DFT results

Formula & Symmetry & Case & Method & Length of the most stretched Zr–N bond at 15% tensile strain [Å] \\
\hline
ZrN (zirconium nitride) & Fm$\bar{3}$m & uniaxial strain ⊥ (111), zero transverse strain & r2SCAN meta-GGA & 2.413 \\